Q: What does HSE06 give for a germanium-site vacancy (V_Ge) in rutile GeO2 (space group No. 136) (charge -2, spin 1, about Ci symmetry, nucleus: O with 3 Ge at 1.88 to 1.93 Å, 2.48 Å from the atom with the most spin, mean of 2 alike)?
A: The Fermi contact hyperfine coupling a_iso of ¹⁷O is -7.61 MHz, the ¹⁷O axial hyperfine parameter b with A∥ = a + 2b is -6.35 MHz, the oxygen-17 quadrupole coupling constant (QCC) is 7.12 MHz, the η is 0.08, the integrated spin magnetization in the atom's Voronoi volume is 0.067 electrons and the s-orbital spin population in the atom's PAW sphere is 0.002 electrons.